Compound & Case & Theory & Remark & Result \\
\hline
V_O with added H near the a-Al₂O₃/a-InGaZnO₄ interface & 0.7 Å from interface 2 on the amorphous InGaZnO₄ side & r2SCAN & one site in one model; a lower structure may be missing; the passivant doesn't stay bonded at the defect; an unsure charge correction; not checked against measurements & energy change on passivation, atoms exchanged with H₂ molecules, Fermi level at midgap of amorphous InGaZnO₄ (negative if exothermic) -1.66 eV \\
an O dangling bond (backed by one Si) with added H near the interface of SiO2 on Si(001) (model 4) & 7.4 Å into the amorphous SiO2 from interface 1 & HSE06 & one site in one model; a lower structure may be missing; this method missed its lab check & passivation reaction energy referenced to molecular H₂ (E_F at Si mid-gap, negative = exothermic) -2.72 eV \\